Computed values

reaction [In(H2O)6]³⁺ + CH3S⁻ ⇌ [In(CH3S)(H2O)5]²⁺ + H2O in aqueous solution, ligand, in any protonation state: methanethiolate / r2SCAN-D4/SMD//B3LYP-D4 with no outer waters (remark: the same calculation in ωB97M-V/SMD missed its lab check; the method's mean absolute error on like measurements is 8.8 log units) / log K for binding at 25 °C 26.3
the aqueous equilibrium [In(H2O)6]³⁺ + C4H5NO4²⁻ ⇌ [In(C4H5NO4)(H2O)3]⁺ + 3 H2O, ligand, in any protonation state: L-aspartate / DLPNO-CCSD(T)/CBS//B3LYP-D4 plus ωB97M-V/SMD solvation with no outer waters (remark: the same calculation in ωB97M-V/SMD missed its lab check; the method's mean absolute error on like measurements is 9.5 log units) / log K for binding at 25 °C 31.2
displacement of one H2O from [Sr(H2O)9]²⁺(aq) by C2H3O2⁻(aq) to form [Sr(C2H3O2)(H2O)8]⁺(aq), ligand, in any protonation state: acetate / r2SCAN-D4/SMD//B3LYP-D4 with no outer waters (remark: the same calculation in ωB97M-V/SMD missed its lab check; the method's mean absolute error on like measurements is 8.8 log units) / log K for binding at 25 °C 3.3
complexation equilibrium [Sr(H2O)9]²⁺ + C6H4O2²⁻ ⇌ [Sr(C6H4O2)(H2O)6] + 3 H2O in water, ligand, in any protonation state: catecholate / ωB97M-V/SMD//B3LYP-D4 with no outer waters (remark: this method missed its lab check; the method's mean absolute error on like measurements is 8.1 log units) / log K for binding at 25 °C 12.8 / standard Gibbs free energy of reaction at 25 °C -72.8 kJ mol⁻¹